According to PBEsol, a (001) surface slab of CrPd4 (thickness ~8 Å, V replacing the outermost Cr atoms) (remark: doubtful) has a total magnetic moment per atom of 0.3 μB per atom.
At the MACE-MPA-0 (machine-learned potential) level, rhombohedral C3Cr2Ti2 [R-3m] (remark: doubtful: the cell is unstable against strain in DFT) shows an incompressibility of 204 GPa.